With HISS, we obtain for the (001) Ag2In surface (Pnma) (d_slab = 13.2 Å) (remark: doubtful: it includes the strain energy of another functional's geometry) a specific surface energy of 0.89 J m-2.
With r2SCAN+SOC, we obtain for the (010) CaSn2S5 surface (P-1) (d_slab = 12.8 Å) (remark: doubtful: it includes the strain energy of another functional's geometry) a specific surface energy of 0.45 J m-2.
With DFT-PBEsol, we obtain for the (110) surface of TiIrZn2 (F-43m) (10.8 Å film) (remark: doubtful: the cell's symmetry or starting geometry may have kept it from a lower structure) a specific surface energy of 1.78 J m-2.
With DFT-PBEsol, we obtain for the (010) Cs2BaCd2Te4 surface (C2/m) (d_slab = 4.7 Å) a specific surface energy of 0.26 J m-2.